Calculated properties

Crystal, Case, Theory, Remark, Result
interstitial H near the interface of SiO2 on the polar faces of Al0.25Ga0.75N, "1.0 Å deep in a-SiO2 beyond interface no. 1 (metal-polar Al0.25Ga0.75N(0001)), attached to 1 O at charge state +1, to 1 Ga at charge state -1", r²SCAN, "one site in one model; a metastable level in HSE06; the H stays a proton, with its electrons on the stack's own atoms; the same calculation in HSE06 missed its lab check", (+1/0) charge transition level above the VBM of Al0.25Ga0.75N 2.90 eV; (0/-1) charge transition level above the VBM of Al0.25Ga0.75N 1.44 eV
a Ga vacancy near the interface of Si3N4 on the polar faces of Al0.25Ga0.75N, "3.2 Å into the Al0.25Ga0.75N from interface 1, the metal face, (0001), of Al0.25Ga0.75N against Si3N4", r²SCAN, one site in one model; one charge is only metastable; a broken-symmetry spin state; the same calculation in HSE06 missed its lab check, (+1/0) charge transition level above the VBM of Al0.25Ga0.75N -0.17 eV